Computed values

With transition-state theory on r2SCAN+rVV10, we obtain for the reaction O-H* + (O)2GaMe* → (O)3Ga* + CH4 (later ligand exchange; following O-H* + GaMe3 → O-GaMe2* + CH4 and then O-H* + O-GaMe2* → (O)2GaMe* + CH4; the grafted Ga is bonded to two O and two OH of the surface) on hydroxyl-terminated β-Ga2O3(010), 5.8 terminal OH and 5.8 bridging OH per nm² (1.37 nm² cell) (remark: this method missed its lab check on barriers) a log10 k (k in s⁻¹) at 100 °C of -6.8, a log10 k (k in s⁻¹) at 200 °C of -2.7, a log10 k (k in s⁻¹) at 300 °C of 0.0 and a log10 k (k in s⁻¹) at 400 °C of 1.9.

With transition-state theory on rev-vdW-DF2//r2SCAN+rVV10, we obtain for the etch step (*O)(*Si)(*SiH)SiF + HF(g) + H2O(g) → (*O)(*Si)SiF2 + *SiH2 + H2O(g) (HF breaking the Si-Si dimer bond, with H2O as the proton's relay; O inserted in one of its back bonds) on Si(100) 2×1 with both atoms of every dimer bearing one H (1.18 nm² cell) (remark: r2SCAN+rVV10 missed its lab check on barriers) a log10(k/s⁻¹) from the adsorbed state at 25 °C of -6.0, a log10(k/s⁻¹) from the adsorbed state at 250 °C of 1.2 and a log10(k/s⁻¹) from the adsorbed state at 600 °C of 5.0.

With transition-state theory on HSE06-D3(BJ)//r2SCAN+rVV10, we obtain for the reaction O-H* + (O)2AlEt* → (O)3Al* + C2H6 (later ligand exchange; following O-H* + AlEt3 → O-AlEt2* + C2H6 and then O-H* + O-AlEt2* → (O)2AlEt* + C2H6; the grafted Al is bonded to one Al, two O and one OH of the surface) on hydroxylated α-Al2O3(0001), with 15.3 bridging OH per nm² (1.37 nm² cell) (remark: r2SCAN+rVV10 missed its lab check on barriers) a log10 k (k in s⁻¹) at 100 °C of -13.2, a log10 k (k in s⁻¹) at 200 °C of -7.9, a log10 k (k in s⁻¹) at 300 °C of -4.4 and a log10 k (k in s⁻¹) at 400 °C of -1.9.

With transition-state theory on RPBE//r2SCAN+rVV10, we obtain for the reaction NH3(g) → NH2* + H* (dissociative adsorption; NH2 goes to the Al atom and H to the N atom) at two bonded surface atoms (bare Al and bare N) on clean GaN(10-10) (1.32 nm² cell) (remark: r2SCAN+rVV10 missed its lab check on barriers) a log10(k/s⁻¹) from the adsorbed state at 700 °C of 10.0, a log10(k/s⁻¹) from the adsorbed state at 900 °C of 10.6 and a log10(k/s⁻¹) from the adsorbed state at 1100 °C of 11.0.